DFT results

crystal & space group & method & formation energy per atom [eV atom⁻¹] \\
\hline
Rh3Te & P4/nmm, #129 & PBE & -0.1 \\